[PET-MAD-S 1.6+D3(BJ) (machine-learned potential)] polonium(IV) oxide in Fm-3m, no. 225, (001)-plane biaxial strain: +1%: energy relative to the unstrained cell = 3.039 meV/atom, mean in-plane stress, positive in tension = 3.579 GPa
[PET-OMAD-S (machine-learned potential)] Pb2Sn2Se2TeS in Cm, no. 8, uniaxial [010] strain of +1.6%: energy relative to the unstrained cell = 0.937 meV/atom, uniaxial stress, positive in tension = 0.664 GPa
[PET-OMat-S+D3(BJ) (machine-learned potential)] delafossite silver aluminum oxide in R-3m, no. 166, (0001)-plane biaxial strain: +0.5%: energy relative to the unstrained cell = 0.617 meV/atom, mean in-plane stress, positive in tension = 1.760 GPa
[r2SCAN] strontium hexafluorogermanate in Fm-3m, no. 225, (111)-plane biaxial strain: +2.4%: energy relative to the unstrained cell = 2.279 meV/atom, mean in-plane stress, positive in tension = 0.832 GPa